crystal & case & theory & result \\
\hline
gas-phase proton-transfer reaction MoF$_5$ + H$_2$O$_2$ → Mo(OOH)F$_4$ + HF & - & ωB97X-D3(BJ) & length of the newly formed Mo–O bond in the first product 1.92 Å; Mayer's bond order for the new molybdenum-oxygen bond in the first-listed product 1.29; charge on Mo in the first product from Hirshfeld population analysis 0.98 e; r(H–F) for the bond formed in the second product 0.93 Å; second-product Mayer bond order for the newly created H–F bond 0.97 \\
intermediate of the gas-phase reaction between MoOF$_4$ and Si(OSiH$_3$)$_3$ giving MoF$_4$ and Si(O)(OSiH$_3$)$_3$ & doublet, with both the old and the new bonds; second reactant: a molecular model of an E′ centre, which is a threefold Si with an unpaired electron; surface modeled: silica & ωB97X-D3(BJ) & Mo–O distance (bond broken in the reaction) 1.78 Å; Mayer bond order (MBO) of the Mo–O bond cleaved during the reaction 1.13; Si–O distance (bond formed in the reaction) 1.70 Å; Mayer bond order of the Si–O bond formed in the reaction 0.90 \\